Simulation summary

| Compound | Space group | Case | Method | Remark | Result |
|---|---|---|---|---|---|
| Ge2Ga2Te5 | P-3m1 | - | PET-OMat-S (machine-learned potential) | - | lowest q = 0 optical phonon frequency ν_opt (minus sign if imaginary) -61.97 1/cm |
| Sc2AlN3 | #71 | - | DFT-PBEsol | doubtful | lowest q = 0 optical phonon frequency ν_opt (minus sign if imaginary) 125.0 1/cm |
| vacancy-ordered double perovskite Cs2TeCl6 | Fm-3m | -1.5% uniaxial strain along [110] | DFT-PBEsol | - | lowest q = 0 optical phonon frequency ν_opt (minus sign if imaginary) 42.47 1/cm; average ε∞ 3.414; n∞ (orientational average) 1.848 |
| Gd2O3 | #164 | on the lattice of Y2O3 | MACE-MPA-0 (machine-learned potential) | - | lowest q = 0 optical phonon frequency ν_opt (minus sign if imaginary) 99.45 1/cm |